First-principles data

compound & symmetry & method & result \\
\hline
orthorhombic Ni2PdO4 & Cmmm & r2SCAN+U & mean onsite force constant of the nickel atoms 174 N/m; mean onsite force constant of the palladium atoms 692 N/m; mean onsite force constant of the oxygen atoms 214 N/m \\
monoclinic ZrVO4 & C2/m & r2SCAN+U & mean onsite force constant of the zirconium atoms 384 N/m; mean onsite force constant of the vanadium atoms 415 N/m; mean onsite force constant of the oxygen atoms 221 N/m \\